{"formula": "hexagonal gallium nitride", "case": "Bi_Ga, charge state +2", "xc": "r2SCAN", "off-center displacement of Bi [angstrom]": 0.02}